## LiAcAgGe2 in I-4m2
r2SCAN meta-GGA results
Ge 4s orbital occupancy per atom: 1.4
DOS-weighted average of E − EF over occupied Ge 4s states: -8.44 eV
Ge 4p orbital occupancy per atom: 3.1
DOS-weighted average of E − EF over occupied Ge 4p states: -2.39 eV

## Ho3CrB7 in Cmcm
r2SCAN meta-GGA results
Ho 5d orbital occupancy per atom: 2.1
DOS-weighted average of E − EF over occupied Ho 5d states: -3.10 eV
Cr 3d orbital occupancy per atom: 4.9
DOS-weighted average of E − EF over occupied Cr 3d states: -2.17 eV
B 2p orbital occupancy per atom: 2.5
DOS-weighted average of E − EF over occupied B 2p states: -3.59 eV

## Ba2GeN2 in Cmce
r2SCAN meta-GGA results
Ba 5p orbital occupancy per atom: 5.9
DOS-weighted average of E − EF over occupied Ba 5p states: -13.07 eV
Ge 4s orbital occupancy per atom: 1.4
DOS-weighted average of E − EF over occupied Ge 4s states: -8.43 eV
Ge 4p orbital occupancy per atom: 2.0
DOS-weighted average of E − EF over occupied Ge 4p states: -2.99 eV

## Ag2FeScO4 in P-3m1
r2SCAN+U results
O 2p orbital occupancy per atom: 5.1
occupied O 2p band centre relative to the VBM: -3.23 eV

## europium chlorapatite (Eu5(PO4)3Cl)
r2SCAN meta-GGA results
O 2p orbital occupancy per atom: 4.9
occupied O 2p band centre relative to the VBM: -7.05 eV
Cl 3p orbital occupancy per atom: 5.4
occupied Cl 3p band centre relative to the VBM: -6.62 eV

## La2SeF4 in R-3m
r2SCAN meta-GGA results
F 2p orbital occupancy per atom: 5.5
occupied F 2p band centre relative to the VBM: -4.83 eV

## K2AgMgBr5 in Cmc21
r2SCAN+rVV10 results
K 3p orbital occupancy per atom: 6.0
occupied K 3p band centre relative to the VBM: -12.18 eV
Ag 4d orbital occupancy per atom: 9.9
occupied Ag 4d band centre relative to the VBM: -1.93 eV
Br 4p orbital occupancy per atom: 5.7
occupied Br 4p band centre relative to the VBM: -1.78 eV

## BaF3 in P21/m
r2SCAN meta-GGA results
Ba 5p orbital occupancy per atom: 5.9
occupied Ba 5p band centre relative to the VBM: -8.20 eV
F 2p orbital occupancy per atom: 5.6
occupied F 2p band centre relative to the VBM: -1.19 eV

## YbZr2H7 in I4mm
r2SCAN meta-GGA results
Yb 5d orbital occupancy per atom: 1.8
DOS-weighted average of E − EF over occupied Yb 5d states: -5.42 eV
Yb 4f orbital occupancy per atom: 13.7
DOS-weighted average of E − EF over occupied Yb 4f states: -0.36 eV
Zr 4d orbital occupancy per atom: 3.1
DOS-weighted average of E − EF over occupied Zr 4d states: -3.60 eV

## K2S2O5 in P21/m
r2SCAN meta-GGA results
K 3p orbital occupancy per atom: 6.0
occupied K 3p band centre relative to the VBM: -12.26 eV
S 3p orbital occupancy per atom: 2.1
occupied S 3p band centre relative to the VBM: -5.99 eV
O 2p orbital occupancy per atom: 4.8
occupied O 2p band centre relative to the VBM: -3.72 eV

## TiNbZnIn in Pmmm
r2SCAN meta-GGA results
In 5s orbital occupancy per atom: 1.2
DOS-weighted average of E − EF over occupied In 5s states: -6.47 eV
In 5p orbital occupancy per atom: 2.7
DOS-weighted average of E − EF over occupied In 5p states: -2.96 eV

## CsRb2HgH5 in I4/mcm
r2SCAN meta-GGA results
H 1s orbital occupancy per atom: 1.5
occupied H 1s band centre relative to the VBM: -1.91 eV

## bismuth ferrite (BiFeO3) in R3m
r2SCAN+U results
Bi 6s orbital occupancy per atom: 1.7
occupied Bi 6s band centre relative to the VBM: -8.40 eV
Bi 6p orbital occupancy per atom: 1.4
occupied Bi 6p band centre relative to the VBM: -3.24 eV
Fe 3d orbital occupancy per atom: 5.7
occupied Fe 3d band centre relative to the VBM: -5.31 eV

## LaTi2Ni2 in I4/mmm
r2SCAN meta-GGA results
La 5d orbital occupancy per atom: 2.6
DOS-weighted average of E − EF over occupied La 5d states: -1.99 eV
La 4f orbital occupancy per atom: 0.2
DOS-weighted average of E − EF over occupied La 4f states: -1.66 eV
Ti 3d orbital occupancy per atom: 2.9
DOS-weighted average of E − EF over occupied Ti 3d states: -1.82 eV

## NbMoO4 in Cmmm
r2SCAN+U results
Nb 4d orbital occupancy per atom: 2.5
occupied Nb 4d band centre relative to the VBM: -5.53 eV
Mo 4d orbital occupancy per atom: 4.0
occupied Mo 4d band centre relative to the VBM: -2.87 eV
O 2p orbital occupancy per atom: 4.9
occupied O 2p band centre relative to the VBM: -4.25 eV

## BaLaSi in Pnma
r2SCAN meta-GGA results
Si 3p orbital occupancy per atom: 3.4
DOS-weighted average of E − EF over occupied Si 3p states: -1.68 eV